SevenNet-l3i5+D3(BJ) (machine-learned potential) gives ordered WS0.5Se1.5 (space group P-6m2, #187) a formation enthalpy of -0.7 eV per atom.